First-principles data

Cr4O11Ru2 (C2/m); PBE+U; formation enthalpy: -1.53 eV per atom
BaSrZr2O6 (Cmmm); DFT-r2SCAN (remark: doubtful: it includes the strain energy of another functional's geometry); formation enthalpy: -3.61 eV per atom